Simulation summary

compound & symmetry & system & theory & remark & surface energy σ [J/m²] \\
\hline
(100)-oriented Cu$_2$ZnSiTeSe$_3$ surface & P1 & - & r²SCAN+rVV10 & - & 0.56 \\
(001)-oriented Ta$_2$Te surface & P4/nmm & - & r²SCAN+rVV10 & - & 0.26 \\
(301)-oriented Sr$_3$GeO$_5$ surface & I4cm & - & r2SCAN & may be polar & 1.06 \\
potassium metaarsenate (KAsO$_3$) & P-1 & (001) face & r2SCAN & - & 0.14 \\